Computed values

Compound  System  Theory  Remark  Average ICOHP of the H-Si bonds for added H coordinated to 1 Si [eV]  ICOBI-derived mean bond order of H–Si bonds formed by added H having 1 Si in the first coordination shell
4H-SiC(0001), with one H on each top Si atom, after adsorbing 4.1 HCl per nm²  surface unit cell of 0.98 nm²  r2SCAN+rVV10  a rebuilt layer, which a real surface needn't reach; from a provisional projection; on the hexagonally stacked one of this polytype's two terraces  -6.23  0.85